compound & system & method & remark & result \\
\hline
parallel bilayer InSe with AbbA BccB stacking & with +4% biaxial strain applied, stacking notation starts at the bottom, capitals mark anions & rev-vdW-DF2 with spin-orbit coupling & not checked against measurements & computed band-gap energy 0.37 eV \\
CH₂F₂(ads) on clean Cu(111) & adsorbed without dissociation, 1.14/nm² & vdW-DF2 & the same calculation in r2SCAN+rVV10 missed its lab check & binding energy to the surface (negative if bound) -0.19 eV \\
O₂ on the TiN(111) surface with a full monolayer of O substituting for the next N layer & coverage 1.08 per nm², reacted: split into 2 × O (on Ti), 1 O-O bond opened & vdW-DF2 & not checked against measurements; an idealized termination; other products may be lower & reactive adsorption energy from the gas (negative if exothermic) -6.11 eV \\
the aqueous oxidation of the Si-Ge bond of Si(OSiH3)(GeH3)2-GeH3 (a cluster model of SiGe under its native oxide) by HO2⁻ & 3 further explicit waters, etchant at 1 mol/L, multistep oxidation & ωB97M-V/SMD//B3LYP-D4 & this method missed its lab check; rough, as its top isn't a saddle; ωB97M-V's barriers for Ge and SiGe are far above those from measured etch rates & activation free energy at 25 °C (largest rise from the reactants or any earlier minimum) 24.5 kJ mol⁻¹; log₁₀(k_TST/s⁻¹) per bond (25 °C, [etchant] = 1 M) 8.5 \\
the reaction HCN* → CH* + N* on Si-terminated tetragonal WSi2(112) & - & rev-vdW-DF2 & the surface itself rearranges & length of the breaking C-N bond in the transition state 2.12 angstrom; transition-state imaginary-mode wavenumber with immobile slab atoms, sign dropped 301 cm^-1; net Bader charge on the adsorbate in the activated complex -2.75 e; ZPE correction to Ea,fwd -0.07 eV \\
the gas-phase reaction Ir(allyl)(cod) → Ir(allyl) + cod & cod: 1,5-cyclooctadiene & a collision-limit estimate on CCSD(T)//PBE0-D3(BJ) & not checked against measurements & upper bound on log10(k∞/s⁻¹) at 200 °C -21.4; upper bound on log10(k∞/s⁻¹) at 300 °C -14.2; upper bound on log10(k∞/s⁻¹) at 400 °C -9.2 \\
(0001) face of 4H-SiC with every outermost silicon atom terminated by a single OH & etch step (*C)3Si(OH) + HF(g) + H2O(g) → (*C)2SiF(OH) + *CH + H2O(g) (HF breaking the Si-C back bond, with H2O as the proton's relay), in-plane cell area of 0.98 nm² & RPBE//r²SCAN+rVV10 & not checked against measurements; a better way to the gas may need less; on the hexagonally stacked one of this polytype's two terraces & E_des of the gaseous product 0.06 eV \\
O vacancy near the SiO₂/Si₀.₇₅Ge₀.₂₅(110) interface, Si₀.₇₅Ge₀.₂₅ coherently strained to Si & depth 0.9 Å in a-SiO₂ from interface 2, 2-fold Si-coordinated site, EF = EV(Si₀.₇₅Ge₀.₂₅), O₂ molecule as reference & HISS & one site in one model; not checked against measurements & formation energy of the defect with charge q = 0 5.53 eV \\
bare wurtzite ZnO(10-10) & surface O atom (bonded to 4 Zn; 1.0 Å below the surface's top heavy atom; one of 8 alike) & r²SCAN+rVV10 & - & O-Zn bond length (min) 1.91 angstrom; O-Zn bond length (max) 2.02 angstrom \\
adsorbed RuCl₄ + adsorbed Al → adsorbed RuCl₃ + adsorbed AlCl on Al-terminated RuAl(100) & - & rev-vdW-DF2 & this method missed its lab check; the saddle is only one stage's, and another may be higher; DFT didn't follow the whole path & transition-state energy relative to the separately adsorbed reactants 0.40 eV \\
Ti-alloyed polar Pca2₁ HfO₂ with Ti on 6.25% of cation sites & (111) film, 0% biaxial strain, one Hf₃₀Ti₂O₆₄ SQS & r²SCAN+rVV10 & - & cell volume per cation 32.80 Å³; average polar distortion amplitude per anion, measured from the fluorite positions 0.284 angstrom; in-plane film stress, averaged over the two in-plane directions (tensile > 0) -0.2 GPa \\
Si-doped wurtzite AlN with Si on 6.25% of cation sites and charge-compensating vacancies on 2.08% of cation sites & (0001) film, -3% biaxial strain, one Al₄₄Si₃N₄₈ SQS & r²SCAN+rVV10 & - & density (ρ) 3.417 g/cm³; effective polar phonon frequency perpendicular to c 714 cm^-1; effective polar phonon frequency along the c axis 659 cm^-1 \\